perovskite CaRhO3 in Pnma / r2SCAN meta-GGA / calcium electric field gradient (V_zz) -2.40 ×10²¹ V/m² / asymmetry parameter η of the Ca EFG tensor 0.01 / size of the Ca NMR quadrupolar coupling C_Q 2.36 MHz / maximum calcium nuclear quadrupole resonance (NQR) frequency 0.507 MHz / rhodium electric field gradient (V_zz) 7.24 ×10²¹ V/m² / asymmetry parameter η of the Rh EFG tensor 0.51
Sr2AuGa3Sn4 intermetallic in P-4m2, No. 115 / r2SCAN meta-GGA / optical dielectric constant (real part, 633 nm) 1.6 / ε_2 at 633 nm 27
PSSb in P1, No. 1 / r2SCAN+rVV10 / C45 2.8 GPa / C46 1.1 GPa / C56 -6.2 GPa
C17H8Br2F4O2 in P-1, No. 2 / r2SCAN+rVV10 / energy separation between the two highest valence bands 0.13 eV
europium osmium boride (Eu2Os3B5) in C2, No. 5 / r2SCAN meta-GGA / calculated band gap 0.0 eV
K3SeF in Pm-3m / r2SCAN+rVV10 / potassium electric field gradient (V_zz) -2.56 ×10²¹ V/m² / asymmetry parameter η of the K EFG tensor 0.00 / size of the K NMR quadrupolar coupling C_Q 3.74 MHz / maximum potassium nuclear quadrupole resonance (NQR) frequency 1.87 MHz / selenium electric field gradient (V_zz) 0.00 ×10²¹ V/m² / fluorine electric field gradient (V_zz) 0.00 ×10²¹ V/m²
Ta6C5 in C2/m / r2SCAN meta-GGA / atomic volume 12 Å³ per atom
Hf3MnRu2 in P4/mmm / r2SCAN meta-GGA / Hf–Ru nearest-neighbor distance 2.79 Å / Hf–Mn nearest-neighbor distance 2.81 Å
Cu7Zn4Ga in P-1 / r2SCAN meta-GGA / n(Cu 3d) per atom summed over filled states 9.8 / occupied Cu 3d band center relative to the Fermi level -3.35 eV / n(Zn 3d) per atom summed over filled states 10 / occupied Zn 3d band center relative to the Fermi level -7.83 eV / n(Ga 4s) per atom summed over filled states 1.4 / occupied Ga 4s band center relative to the Fermi level -7.21 eV
B6CoO12Ra2 in R-3, No. 148 / r2SCAN+U / basal-plane hole effective mass 10 m0 / hole eff. mass (c direction) 47 m0
AgSn intermetallic in P21/m, No. 11 / r2SCAN meta-GGA / optical dielectric constant (real part, 633 nm) -18 / ε_2 at 633 nm 20
AsGeNi2Sr in I4mm, No. 107 / r2SCAN meta-GGA / ratio of absorption cross-section to particle volume for a small sphere suspended in water at wavelengths of 400 to 700 nm 23 μm²/μm³ / ratio of absorption cross-section to particle volume for a small sphere suspended in water at wavelengths of 700 to 1350 nm 8.9 μm²/μm³
Ti4NbFe5 intermetallic in P4/mmm, No. 123 / r2SCAN meta-GGA / Drude plasma frequency 2.93 eV / v_F,rms 3.30 ×10⁵ m/s / resistivity–mean free path product (ρλ) 20.7 ×10⁻¹⁶ Ω m² / minimum unscreened plasma frequency 2.44 eV / maximum Drude plasma frequency 3.15 eV / resistivity–mean free path product along the best axis 18.2 ×10⁻¹⁶ Ω m²
O4SbSn in Cmmm, No. 65 / r2SCAN + spin-orbit coupling / SOC-induced valence-band spin splitting 0.00 meV / α (VB spin splitting) 0.00 eV Å / energy separation of the spin-split conduction bands 0.00 meV / spin-splitting strength α in the conduction band 0.00 eV Å
thallium neptunium plutonium sulfide (Tl2NpPuS4) in P2/m, No. 10 / r2SCAN+rVV10 / ΔE to next VB (same spin) 0.29 eV
Sr3Ni2In3 intermetallic in C2/m, No. 12 / r2SCAN meta-GGA / L* value 78 / a* coordinate in CIELAB color space 0.00 / b* value 3 / CIE 1976 a,b chroma 3
C2H12N2O7P2 in P-1 / r2SCAN+rVV10 / H–O nearest-neighbor distance 1.01 Å / H–N nearest-neighbor distance 1.03 Å / C–H nearest-neighbor distance 1.09 Å / P–O nearest-neighbor distance 1.50 Å
rubidium manganese hydride (Rb3Mn2H9) in R-3c, No. 167 / r2SCAN meta-GGA / n(Rb 4p) per atom summed over filled states 6.0 / VBM-referenced center of mass of the occupied Rb 4p partial DOS -11.10 eV / n(Mn 3d) per atom summed over filled states 5.4 / VBM-referenced center of mass of the occupied Mn 3d partial DOS -2.93 eV / n(H 1s) per atom summed over filled states 1.4 / VBM-referenced center of mass of the occupied H 1s partial DOS -3.01 eV
Cr2O16P5 in P2/c, No. 13 / r2SCAN+U / K/G 1.06 / v_l 6.11 km/s / transverse acoustic velocity 3.95 km/s / mean acoustic wave velocity 4.34 km/s / Debye characteristic temperature 543 K / lower limit of lattice thermal conductivity 1.4 W m⁻¹ K⁻¹
VRhPdCu intermetallic in P4mm, No. 99 / r2SCAN meta-GGA / n(Cu 3d) per atom summed over filled states 9.7 / occupied Cu 3d band center relative to the Fermi level -2.62 eV
cesium europium zinc oxide (CsEuZnO3) in Cmcm, No. 63, 151Eu Mössbauer effect / r2SCAN meta-GGA / europium isomer shift referenced to EuF3 1.1 mm/s
Y2FeCoAl4 intermetallic in Amm2, No. 38 / r2SCAN meta-GGA (remark: metallic, and in good metals electrons carry most of the heat) / K/G 1.81 / v_l 5.80 km/s / transverse acoustic velocity 3.27 km/s / mean acoustic wave velocity 3.64 km/s / Debye characteristic temperature 413 K / lower limit of lattice thermal conductivity 1.0 W m⁻¹ K⁻¹
Ba2SrMg in P4mm / r2SCAN meta-GGA / atomic volume 52 Å³ per atom
CrRh6Ir in P4/mmm / r2SCAN meta-GGA / fractional change in magnetic moment per fractional change in volume 1.89 / inverse volume compressibility 266 GPa